- the gas-phase dissociative electron attachment e⁻ + V(NHMe)4 → V(NHMe)3 + NHMe⁻: r2SCAN-D4//ωB97X-D3(BJ) (remark: not checked against measurements) 0 K thermochemical limit for the reaction 2.99 eV
- the gas-phase ion-pair formation e⁻ + Ru(CO)4(NCMe) → Ru(CO)3(NCMe)⁻ (rearranged) + CO⁺ + e⁻, NCMe: acetonitrile: ωB97M-V//ωB97X-D3(BJ) (remark: not checked against measurements) 0 K thermochemical limit for the reaction 14.35 eV